Within PBE, Ti2SiGe (space group Pmmm) is found to have a D(E) averaged from about 0.2 eV below to about 0.2 eV above EF of 0.610 states/eV per atom.
Within PBE, trigonal AuInSe₂ (space group P3m1, trigonal) is found to have a D(E) averaged from about 0.2 eV below to about 0.2 eV above EF of 0.201 states/eV per atom and an average electron speed at the Fermi level of 3.572 10⁵ m/s.